Simulation summary

## CGaLi (P6$_3$/mmc)
PBEsol+D3(BJ) results
direction-averaged hole mass m$_h$ (harmonic mean): 0.332 m₀

## O$_6$Sn$_5$ (P2$_1$/c)
rev-vdW-DF2 results
CBM effective mass: 0.67 m₀

## AlSb$_2$Tl (P$\bar{4}$m2)
revPBE results
V/N: 34.9 Å³/atom

## BaFe2S3 (Cmcm)
DFT (LDA) results
E$_{form}$: -1.24 eV/atom